Zr₂Rh (#139) | MACE-MPA-0 (machine-learned potential) | mean atomic volume 19.4 Å³/atom
USTe (#129) | r2SCAN | mean atomic volume 25.6 Å³/atom